We ran r²SCAN+U on the (110) surface of MgTi2O4 (space group I41/a) and found that its adsorption energy of H on an anion is 0.52 eV.
We ran r²SCAN+U on the (100) surface of CaMo2O4 (space group Pnma) and found that its adsorption energy of H on an anion is -0.37 eV.
We ran r²SCAN+U on the ScVO$_3$(111) surface (space group No. 73) (on: anion) and found that its adsorption energy of H on an anion is -0.14 eV.
When the Fe$_2$TiO$_5$(011) surface (space group No. 63) (on: anion, u: Fe 0) is calculated with r²SCAN+U with 0 eV on Fe, the adsorption energy of H on an anion is -0.58 eV.
When the (01-12) surface of 12R-Ba4CeMn3O12 is calculated with r2SCAN meta-GGA, the adsorption energy of H on an anion is -0.96 eV.
When the MgNb$_2$O$_6$(010) surface (space group No. 60) is calculated with r2SCAN meta-GGA, the adsorption energy of H on an anion is 0.69 eV.
We ran r²SCAN+U on the ScMoO$_3$(01-12) surface (space group No. 148) and found that its adsorption energy of H on an anion is 0.05 eV.
We ran r²SCAN+U on the DyVO$_3$(121) surface (space group No. 62) and found that its adsorption energy of H on an anion is -0.22 eV.
We ran r²SCAN+U on the ZrMoO$_4$(110) surface (space group No. 13) (on: anion) and found that its adsorption energy of H on an anion is -0.80 eV.
When the zircon-type ScVO$_4$(100) surface (on: anion) is calculated with r²SCAN+U, the adsorption energy of H on an anion is -0.09 eV.
We ran r²SCAN+U on the In$_2$V$_2$O$_7$(010) surface (space group No. 12) and found that its adsorption energy of H on an anion is -0.76 eV.
We ran r²SCAN+U on the Fe$_2$WO$_6$(010) surface (space group No. 60) and found that its adsorption energy of H on an anion is -0.98 eV.
We ran r²SCAN+U on the V$_3$O$_5$(01-2) surface (space group No. 2) and found that its adsorption energy of H on an anion is -0.73 eV.
We ran r²SCAN+U with 0 eV on Mo on the YMoO$_3$(121) surface (space group No. 62) (on: anion, u: Mo 0) and found that its adsorption energy of H on an anion is -0.20 eV.
When the NiV$_2$O$_6$(001) surface (space group No. 12) (on: anion) is calculated with r²SCAN+U, the adsorption energy of H on an anion is -0.42 eV.
When the (010) surface of La2Mo3O12 (space group C2/c) is calculated with r²SCAN+U, the adsorption energy of H on an anion is -0.22 eV.
We ran r²SCAN+U on the (01-1) surface of ZnMoO4 (space group P-1) and found that its adsorption energy of H on an anion is -0.08 eV.
We ran r²SCAN+U on the La$_4$Ti$_3$O$_{12}$(0001) surface (space group No. 148) and found that its adsorption energy of H on an anion is 0.47 eV.
When the orthorhombic Cr$_2$Mo$_3$O$_{12}$(100) surface (space group No. 60) is calculated with r²SCAN+U, the adsorption energy of H on an anion is -0.10 eV.
We ran r²SCAN+U on the ScMo$_2$O$_6$(10-1) surface (space group No. 4) and found that its adsorption energy of H on an anion is -1.16 eV.
When the (112) surface of LiTi2O4 (space group P-1) (on: anion) is calculated with r²SCAN+U, the adsorption energy of H on an anion is 0.30 eV.
When the CaCo$_2$O$_4$(211) surface (space group No. 88) is calculated with r²SCAN+U, the adsorption energy of H on an anion is -2.15 eV.
When the Rb$_2$CeMnO$_4$(111) surface (space group No. 10) (on: anion, u: Ce 3) is calculated with r²SCAN+U with 3 eV on Ce, the adsorption energy of H on an anion is -0.84 eV.
When the ordered Ta$_{0.5}$Nb$_{0.5}$O$_2$(001) surface (space group No. 12) is calculated with r2SCAN meta-GGA, the adsorption energy of H on an anion is 0.89 eV.